{"formula": "H-passivated Si(100)-2×1 surface made up of H–Si–Si–H dimers", "case": "band of the rock of CH3 bonded to C (mixed with the C-C stretch of CH3 bonded to C; rock of CH3 bonded to N; the 2nd highest in wavenumber of 4 such; 4 modes per cell) at the reacting site after the step Si-H* + Hf(NEtMe)4 → Si-Hf(NEtMe)3* + HNEtMe, in-plane cell area of 1.2 nm²", "xc": "r²SCAN+rVV10", "remark": "the product may have lower forms", "intensity-weighted average harmonic wavenumber [cm⁻¹]": 1078}